Si0.75Ge0.25(001)/SiO2 interface with Si0.75Ge0.25 pseudomorphically strained to Si, Si dangling bond (backed by two Si and one Ge, a model of the Pb1 centre) near the interface, 1.0 Å into the Si0.75Ge0.25 from interface 1, total charge 0, reaction: Si• + H2S → Si-SH + H by r2SCAN + harmonic transition-state theory (remark: one path at one site in one model; an end point may not be fully relaxed; only H's modes are counted; no tunnelling; not checked against measurements) -> ratio of forward rate constants for H and D, k_f(H)/k_f(D), at 125 °C 4.8, ratio of forward rate constants for H and D, k_f(H)/k_f(D), at 400 °C 2.5